Calculated properties

According to DD-PBE0 + transition-state theory with r2SCAN prefactors, H_i in amorphous InGaZnO4 generated with a cooling rate of 3 K/ps (168-atom supercell, sample 4) (remark: a learned potential made the glass; the activation energy is too high, to judge by measurements) has a log10 of the defect diffusivity in cm²/s, charge +1, 100 °C of -17.9, a log10 of the defect diffusivity in cm²/s, charge +1, 200 °C of -14.5, a log10 of the defect diffusivity in cm²/s, charge +1, 300 °C of -12.1 and a log10 of the defect diffusivity in cm²/s, charge +1, 400 °C of -10.5.